Calculated properties

HSE06 ΔSCF predicts that a Si atom (bonded to 3 N at 1.73 to 1.77 Å and 1 Si at 2.38 Å; 1.4 Å from the defect's centre; 5.7 Å into the amorphous Si3N4 from the interface at the N face (000-1) of GaN) at an N vacancy (charge +1; 5.3 Å into the amorphous Si3N4 from the interface at the N face (000-1) of GaN) in a stack of slab of GaN with Si3N4-covered polar faces (remark: atoms' shifts narrowly missed their lab check; one small model of the interface; includes a wider rearrangement of the stack; atoms move off their sites; a bond of the stack has broken; the frozen core made Si's shifts 12% too large in test molecules) has a core-level Si 2p binding-energy shift (relative to the mean line inside the amorphous Si3N4 without the defect) of -0.61 eV.
HSE06 gives a manganese–oxygen defect pair (Mn_Ga–O_N) in alpha-GaN (charge 0, spin 5/2, about Cs symmetry, nucleus: Ga with 4 N at 1.91 to 1.97 Å, 3.19 Å from the atom with the most spin, mean of 2 alike) a quadrupole coupling eQVzz/h of ⁶⁹Ga of -8.47 MHz, a field-gradient asymmetry η of 0.58, a net spin on the atom (in its Voronoi cell) of 0.007 electrons, a net s spin on the atom (in its PAW sphere) of 0.002 electrons, a net p spin on the atom (in its PAW sphere) of 0.003 electrons and a net d spin on the atom (in its PAW sphere) of 0.002 electrons.
HSE06 ΔSCF on r²SCAN+rVV10 geometries gives an Al atom (bonded to O and 2 C, and to O of the surface) of intact adsorbed AlMe2(OiPr) on HfO2(-111) (monoclinic, clean surface) (areal coverage of 0.76 per square nanometer) (remark: its lab check passed, but had no case like this; its calibration, in a metal, may not carry over) a core-level Al 2p3/2 binding energy (from the vacuum level of the adsorbate-free surface, calibrated to one measured line) of 78.22 eV.
r²SCAN+rVV10 predicts that an O vacancy near the a-Al2O3/monolayer-WSe2 interface (1.7 Å into the amorphous Al2O3 from interface 1, total charge 0, reaction: the O vacancy + H2 → 2 H on its cations) (remark: one path at one site in one model; may include a change elsewhere in the stack; not checked against measurements) has a forward barrier of 0.93 eV, a reverse barrier of 1.80 eV and a reaction energy (final less initial state) of -0.87 eV.
r2SCAN gives a Zn atom (bonded to 5 O; 3.82 Å from the defect) at an O vacancy holding one H (charge +1; as H on metal; the missing O was bonded to 1 Ga and 3 Zn; nearest metals Ga at 1.8 Å, Zn at 2.3 Å, Zn at 2.4 Å, Zn at 2.5 Å and Zn at 3.6 Å) in gallium zinc oxide (amorphous, 1 Ga per 2 Zn) (remark: not checked against measurements; a learned potential made the glass; without the cell's charged background, about 0.2 eV higher per unit of positive charge; with the core hole its sign may differ) an initial-state Zn 1s binding-energy shift (relative to its element's mean in the defect-free film) of 0.03 eV and an initial-state Zn 1s binding-energy shift (relative to the same atom without the defect) of 0.11 eV.
HSE06 predicts that Cu on Ga's site near the interface of amorphous Al2O3 on amorphous InGa3Zn2O8 (0.4 Å into the amorphous InGa3Zn2O8 from interface 1, at a site bonded to 4 O) (remark: one site in one model; not converged with the cell's size) has an effective correlation energy U (charge -1) of 1.46 eV.
PBEsol gives Au_2 on Mo(110)-(2×1)-O (0.5 ML, threefold hollow sites) (lowest total energy among the structures sampled, no cluster-surface reaction) (remark: the same calculation in r2SCAN+rVV10 missed its lab check) a binding energy per atom against isolated adatoms (positive if bound) of 0.12 eV, an energy to detach one atom as an isolated adatom of 0.23 eV, an energy per atom relative to the bulk metal of 0.37 eV and a binding energy per atom against free atoms (positive if bound) of 3.36 eV.
r2SCAN gives an As dangling bond (backed by two Ga and one As) with O in place of the As near the interface of Al2O3 on As-terminated GaAs(001) (1.2 Å into the GaAs from interface 2, the lower As-terminated (001) face of GaAs against Al2O3) (remark: one site in one model; the same calculation in HSE06 missed its lab check) a transition level above valence band of GaAs (-1/-2) of 0.53 eV.
r²SCAN+rVV10 predicts that the band of the Si-O stretch of OH bonded to Si (mixed with the bend of OH bonded to Si; motion of the slab's own bonds; the higher in wavenumber of 2 such; 2 modes per cell) at the reacting site after the step O-Ru(C5H5)* + H2O + H2O → O-Ru(OH)* + CpH + H2O (earlier: RuCp2 binds at O-H and loses Cp as CpH) on α-cristobalite SiO2(101) with 4.9 single silanols per nm² (1.6 nm² cell) (remark: the product may have lower forms) has a mean length of the stretching bonds of 1.624 Å, a Cartesian force constant between the bond's two atoms (along the bond) of 26.7 eV/Å² and a share of the named motion in the band of 65 %.
ωB97M-V//r²SCAN+rVV10 gives the reaction La* + BF3(g) → [1 B in La's place]* + LaF3(g) at a top La atom (originally bonded to 6 O) on clean h-La2O3(0001) (cell area 1.20 nm²) (remark: not checked against measurements) a reaction energy of the conversion of 1.90 eV.
HSE06-D3//r²SCAN+rVV10 predicts that EtSH adsorbed on hydroxylated monoclinic ZrO2(-111), with 2.3 terminal OH, 2.3 bridging OH and 2.3 H2O per nm² (undissociated, 0.75 molecules/nm²) (remark: not checked against measurements) has an adsorption energy (negative if bound) of -1.02 eV.
RPBE//rev-vdW-DF2 gives MoH2Cp2 adsorbed on Si-terminated tetragonal MoSi2(112) precovered with 4.8 CH3 per nm² (A = 1.65 nm²) (remark: the same calculation in rev-vdW-DF2 missed its lab check on clean surfaces; an adsorbed state may be short-lived; it binds differently on the clean surface) a change in adsorption energy from the clean surface (positive if weaker) of 0.39 eV.
r2SCAN gives Se on Si's site next to Sn on Si's site in diamond cubic Si (Fd-3m) (net spin 1 μB at charge +1 and 0 μB at charge 0) (remark: such barriers missed their lab check, and real ones can be far lower) a Marcus capture barrier (electron capture at charge +1) of 0.34 eV.
B3LYP-D4/C-PCM predicts that the second transition state in the aqueous cleavage of the Si-H bond of SiH2(NH2)-H (a cluster model of hydrogen-rich nitride or polysilazane) by OH⁻ (3 further explicit waters, etchant at 1 mol/L, associative path; at this point: H transfer) has a Si-H distance (bond to the leaving group) of 1.512 Å and a magnitude of the imaginary frequency of 855 cm-1.
rev-vdW-DF2 predicts that the reaction SiH2Cl2* → SiHCl2* + H* on Si-terminated MnP-type RhSi(011) (axes b < a < c) precovered with 4.4 CH2CHCH2 per nm² (A = 1.58 nm²) (remark: this method missed its lab check on clean surfaces' barriers; the layer rearranges into a higher form than its reference, and a lower one may exist; DFT didn't follow the whole path) has an activation barrier from the adsorbed reactant of 1.19 eV, a reverse activation barrier from the separately adsorbed products of 1.63 eV, an energy of the transition state relative to the gas-phase reactant of 0.82 eV and an energy of the transition state less that on the clean surface, both relative to the gas of 1.30 eV.
r²SCAN+rVV10 gives non-polar orthorhombic (Pbcn) HfO2 with Nd on 6.25% of the cation sites and compensating vacancies on 1.56% of the O sites (clamped to the polar phase's (001) plane at -2% biaxial strain, in its own lowest orientation, one quasi-random Hf30Nd2O63 cell) (remark: not checked against measurements) an energy relative to the polar Pca21 film of 48.3 meV per formula unit.